DFT results

## TaGe [P213]
r2SCAN meta-GGA results
formation energy E_f of the most favorable swap defect between two different elements: 3.41 eV

## ZnInGaO4 (IGZO) [P21/m, monoclinic], (001) facet
r²SCAN+rVV10 results
E_vac − E_VBM (semilocal DFT): 6.62 eV
semilocal EA: 5.04 eV

## Mg2Rh3In [Cmmm, orthorhombic], (100) facet, slab: large
RPBE results
E_ads of CO (RPBE): -2.04 eV

## Zr2NbGe2 [P4/mbm], (211) surface
r2SCAN meta-GGA results
specific surface energy: 1.92 J/m^2

## Ti2Pd5Pt5 [C2/m, monoclinic]
r2SCAN meta-GGA results
magnetic moment: 0.00 μB per atom

## AlTaBr8 [Cmcm], (101) surface
the study of adsorption in HSE06 (starting from r²SCAN+rVV10's structures) results
adsorption energy E_ads of CO calculated with the HSE06 hybrid functional: 0.01 eV

## wolframite indium orthotantalate
r2SCAN meta-GGA results
high-frequency dielectric constant ε_∞: 4.49
lowest optical phonon frequency ω_opt(Γ): 108 cm^-1
highest optical phonon frequency for q → 0 including the nonanalytic term: 820 cm^-1

## AgSi29N40 [P1]
HSEsol results
theoretical bandgap: 0.86 eV